DFT results

When Be3ZnSSe3 (space group R3m, No. 160) is calculated with GGA-PBE, the harmonic mean of the directional hole effective masses is 0.402 m_0, the shear modulus (VRH average) is 46.16 GPa, the polycrystalline Young's modulus (Hill) is 114.6 GPa, the elastic modulus C11 is 141.9 GPa and the elastic modulus C12 is 42.56 GPa.
When InGa3S4 (space group P3m1, No. 156) ((0001) in-plane biaxial strain of -1%) is calculated with r2SCAN+D3(BJ), the lattice strain perpendicular to the (0001) planes is 0.541 %.